Formula & Symmetry & Case & Functional & Remark & A$_{iso}$(¹⁷⁷Hf) [MHz] & Dipolar ¹⁷⁷Hf hyperfine coupling constant T (A∥ = a$_{iso}$ + 2T) [MHz] \\
\hline
monoclinic hafnium oxide & - & complex of an interstitial Cu atom and a Zr-for-Hf substitution (Cu$_{i}$–Zr$_{Hf}$), charge 0, spin 1/2, about C1 symmetry, nucleus: Hf with 7 O at 2.04 to 2.25 Å, 3.41 Å from the atom with the most spin & DD-PBE0 on HSE06 geometries & hardly checked against measurements for such a metal; this charge is never the stable one; the isotropic part lacks core polarization & 21.3 & -0.63 \\
HfZrO4 & Pc & Cr on Hf's site, polar orthorhombic phase, Hf and Zr in alternate (001) planes, charge +1, spin 1/2, about C1 symmetry, nucleus: Hf with 7 O at 2.09 to 2.26 Å, 3.55 Å from the atom with the most spin & DD-PBE0 on HSE06 geometries & hardly checked against measurements for such a metal; may be spin-contaminated; the isotropic part lacks core polarization & 3.63 & 0.52 \\